| Compound | Case | Functional | Remark | ΔE_seg of the lowest-energy segregation site vs. the most stable bulk Ru site (negative = favourable) [eV] |
|---|---|---|---|---|
| Cl solute at the (11-23)[1-100] STGB in hcp Ru | boundary loaded with 1.21 solute atoms per nm² | PBEsol | the same calculation in r2SCAN missed its lab check | -2.11 |